Cs2TeCl4Br2 (101) (space group I4/mmm, tetragonal), 12.2 Å thick film; GW (G₀W₀@PBEsol); calculated band gap: 4.59 eV